Simulation summary

Task: estimate the rev-vdW-DF2 result for orthorhombic ordered SnS0.5Se0.5 in Amm2, No. 38.
Answer: ρ 5.687 g/cm3, mean nearest-neighbor separation 2.663 Å, cell parameter a 4.181 Å, unit cell dimension b 4.181 Å, unit cell dimension c 11.64 Å and mean distance between the tin site and the 5 closest atoms 2.905 Å

Task: estimate the r²SCAN result for cubic germanium monosulfide in F-43m, No. 216.
Answer: ρ 3.150 g/cm3, mean nearest-neighbor separation 2.617 Å, cell parameter a 6.044 Å and shortest Ge–X distance (X any atom) 2.617 Å
As measured, GeS (amorphous) has a density of 3.31 g/cm³ (red-brown form, specific gravity).

Task: estimate the GGA-PBE result for monoclinic ordered AlAs0.5P0.5 in P2_1/m, No. 11.
Answer: ρ 2.900 g/cm3, mean nearest-neighbor separation 2.400 Å, cell parameter a 8.125 Å, unit cell dimension b 3.973 Å, unit cell dimension c 11.35 Å and lattice angle β of the conventional cell 91.78 degrees

Task: estimate the rev-vdW-DF2 result for cubic boron nitride in Fm-3m, No. 225.
Answer: ρ 3.841 g/cm3, mean nearest-neighbor separation 1.750 Å, cell parameter a 3.501 Å and shortest B–X distance (X any atom) 1.750 Å
Experiment gives BN (c-BN, F-43m) a density of 3.487 g/cm³ (298 K).

Task: estimate the GGA-PBE result for tetragonal Fe3Ag2Co3Ga2 in P4mm, No. 99.
Answer: ρ 8.613 g/cm3, mean nearest-neighbor separation 2.562 Å, cell parameter a 2.850 Å, unit cell dimension c 16.60 Å and mean distance between the silver site and the 14 closest atoms 2.966 Å

Q: What does GGA-PBEsol give for rhombohedral ordered In0.5Al0.5ScSe3 in R3, No. 146?
A: The ρ is 5.034 g/cm3, the mean nearest-neighbor separation is 2.589 Å, the cell parameter a is 6.686 Å, the unit cell dimension c is 18.04 Å and the mean distance between the selenium site and the 4 closest atoms is 2.676 Å.

Q: What does GGA-PBEsol give for monoclinic IrNiGe2 in P2_1/m, No. 11?
A: The ρ is 11.36 g/cm3, the mean nearest-neighbor separation is 2.408 Å, the cell parameter a is 5.265 Å, the unit cell dimension b is 3.604 Å, the unit cell dimension c is 6.107 Å and the lattice angle β of the conventional cell is 90.09 degrees.

Q: What does r²SCAN give for rhombohedral Sc2YGa2N5 in R3m, No. 160?
A: The ρ is 5.731 g/cm3, the mean nearest-neighbor separation is 2.218 Å, the cell parameter a is 3.196 Å, the unit cell dimension c is 38.15 Å and the mean distance between the yttrium site and the 6 closest atoms is 2.346 Å.